substrate-free HfO2 film 8 cation layers thick, cut parallel to the (001) plane of the monoclinic P21/c crystal, 2 O removed per 26 Å² of each surface, with 2 F added in place of each
functional: r2SCAN+rVV10
remark: not checked against measurements
average Bader charge per cation in cation layer 1 from each surface, both sides averaged: 2.74 e
average Bader charge per cation in cation layer 2 from each surface, both sides averaged: 2.65 e
average Bader charge per cation in cation layer 3 from each surface, both sides averaged: 2.65 e
average Bader charge per cation in cation layer 4 from each surface, both sides averaged: 2.65 e

slab model of the orthorhombic Pca21 ZrO2 (101) surface (free-standing, 8 cation layers), top and bottom surfaces each losing 3 O per 37 Å² cell and gaining 2 F per O lost, polar direction c
functional: r2SCAN+rVV10
remark: not checked against measurements; it may have no barrier to the lower form; only metastable
avg. cation Bader charge, cation layer no. 1 from positive polar face: 2.72 e
avg. cation Bader charge, cation layer no. 2 from positive polar face: 2.72 e
avg. cation Bader charge, cation layer no. 3 from positive polar face: 2.68 e
avg. cation Bader charge, cation layer no. 4 from positive polar face: 2.68 e
avg. cation Bader charge, cation layer no. 5 from positive polar face: 2.68 e
avg. cation Bader charge, cation layer no. 6 from positive polar face: 2.70 e

slab model of the orthorhombic Pca21 Hf0.5Zr0.5O2 (111) surface (free-standing, 5 cation layers), 1 NH3 adsorbed for every 45 Å² of each face, alternately stacked Hf and Zr planes, polar direction parallel to c
functional: r2SCAN+rVV10
remark: not checked against measurements
avg. cation Bader charge, cation layer no. 1 from positive polar face: 2.63 e
avg. cation Bader charge, cation layer no. 2 from positive polar face: 2.67 e
avg. cation Bader charge, cation layer no. 3 from positive polar face: 2.67 e
avg. cation Bader charge, cation layer no. 4 from positive polar face: 2.68 e
avg. cation Bader charge, cation layer no. 5 from positive polar face: 2.64 e